Simulation summary

Crystal  Space group  System  Theory  Remark  Defect formation energy with E_F halfway between the VBM and CBM [eV]  Stable charge state q at midgap E_F [e]
triclinic ordered GeSe0.25S0.75  P-1, triclinic  Sb_Ge defect, ordered alloy, site 2i, nearest neighbors S ×3, mean distance 2.44 Å, μ set to pure-element values  r²SCAN+rVV10 with HSE06 band edges  not checked against measurements  0.59  1
luzonite-type Ga0.75Al0.25As  -  Ti_i defect, ordered alloy, elemental reference states for all atomic chemical potentials  r²SCAN with HSE06 band edges  a lower state may be missing; not checked against measurements  1.41  1